Calculated properties

Crystal  Symmetry  Method  Calculated band-gap energy [eV]
calcium tellurite  P2_1, no. 4  HSE06  4.42